KRb2Cu3As2 (potassium rubidium copper arsenide) [R-3m] by N12 => volume per atom 26.1 Å^3/atom
YScAl2N4 (yttrium scandium aluminum nitride) [P2/m], (001) plane strained biaxially by +2.4% by PBEsol => volume per atom 10.9 Å^3/atom
intermetallic Nb2TaMo3 [P2/m] by SevenNet-0 (machine-learned potential) => volume per atom 17.0 Å^3/atom
In3GaP3As [Pm], -2.25% biaxial strain in the (001) plane by LDA => volume per atom 23.4 Å^3/atom